Calculated properties

the reaction Mo(C6H6)2* + O* → Mo(cyclo[CCHCHCHCHCH])(C6H6)* + OH* on Mo(111) was studied in harmonic transition-state theory on r2SCAN+rVV10//rev-vdW-DF2 (remark: the same calculation in rev-vdW-DF2 missed its lab check on barriers; an adsorbate's ring lies on the surface, and has nearly left its metal), where its common logarithm of the rate constant of the back reaction in s⁻¹ per site, at 300 °C and unit coverages equals -25.6.

Within harmonic transition-state theory on r2SCAN+rVV10//rev-vdW-DF2, the reaction Ru(C6H6)(chd)* → Ru(chd)* + C6H6* on Ru(10-11) (chd: 1,3-cyclohexadiene) (remark: the same calculation in rev-vdW-DF2 missed its lab check on barriers; an adsorbate's ring lies on the surface, and has nearly left its metal; the path may rise further; only an estimate, as no saddle converged; further bonds break past the saddle) is found to have a common logarithm of the rate constant of the back reaction in s⁻¹ per site, at 300 °C and unit coverages of -22.7.